r2SCAN on r2SCAN+rVV10 geometries gives an S atom (in Br2HHfS; bonded to H and Hf; accepting an H bond from O) of the adsorbed product of the step O-HfBr3* + H2S → O-HfBr2(SH)* + HBr (earlier: HfBr4 binds at O-H and loses Br as HBr) on α-cristobalite SiO2(101) with 4.9 single silanols per nm² (coverage 0.61 per nm²) (remark: the product may have lower forms) a Q_Bader of S (ground state) of -0.52 e, a S Bader charge (core-hole state, incl. hole charge) of -0.29 e and a number of electrons gained by the adsorbate on core-hole formation from Bader analysis, which overestimates the charge transfer of 0.16.